Simulation summary

bulk AlAs (F-43m) in which 3.12% of the aluminum sites are occupied by germanium (impurity density 6.8×10²⁰ cm⁻³) (neutral dopants on a regular lattice, r2SCAN cell of the dopant-free crystal, SOC off) was studied in TASK on r2SCAN geometries (remark: not checked against measurements), where its calculated mean energy of the minority-spin Ge s level in the gap (above the valence band edge) equals 2.40 eV, its calculated bottom of the minority-spin Ge s level in the gap (above the valence band edge) equals 2.18 eV, its calculated top of the minority-spin Ge s level in the gap (above the valence band edge) equals 2.47 eV, its filling of the minority-spin Ge s level in the gap equals 2 % and its share on Ge of the minority-spin Ge s level in the gap equals 32 %.